Simulation summary

Q: What does PBE give for AgNa3Br4 (Pm-3m)?
A: The electron effective mass is 0.27 m₀.

Q: What does PBE give for gamma-magnesium orthosilicate?
A: The electron effective mass is 0.37 m₀.

Task: estimate the PBE+D3(BJ) result for fluorite calcium fluoride (pressure: 4 GPa).
Answer: electron effective mass 0.56 m₀

Task: estimate the PBEsol result for 3C-silicon carbide (under biaxial strain of +0.5% in the (001) plane) (remark: doubtful: the result may have an error that comes from the set-up or the analysis).
Answer: electron effective mass 0.29 m₀
Experiment gives unstrained SiC (zincblende, F-43m) an electron mass of 0.31 m_e.

Q: What does PBEsol give for GeSiC2 (P-4m2) (-0.5% uniaxial strain along [001])?
A: The electron effective mass is 0.30 m₀.

Task: estimate the mBJ result for cubic perovskite HgCsF3 (pressure: 5 GPa).
Answer: electron effective mass 0.46 m₀

Q: What does PBE give for Ga2BP3 (P3m1)?
A: The electron effective mass is 0.25 m₀.

Q: What does PBEsol give for magnesium oxide (MgO)?
A: The electron effective mass is 0.34 m₀.

Task: estimate the r²SCAN result for ordered Sn0.5Si0.5O2 (I-4).
Answer: electron effective mass 0.59 m₀

Q: What does TASK give for HfSiC2 (P3m1) ((0001) biaxial strain, ε∥ = +1.6%, ε⊥ = 0)?
A: The electron effective mass is 0.33 m₀.

Q: What does WC give for Na2Te (Fm-3m) (-1.6% biaxial strain in the (001) plane)?
A: The electron effective mass is 0.22 m₀.

Task: estimate the GLLB-SC result for tetragonal lithium indium oxide.
Answer: electron effective mass 0.35 m₀